Simulation summary

According to RPBE//rev-vdW-DF2, Ru(CH2CHCH2)(CH2CCH2)* → Ru(CH2CHCH2)* + CH2CCH2* on Ru(0001) (remark: the top lies below the separated reactants or products) has an activation energy from the adsorbed reactant of -0.04 eV.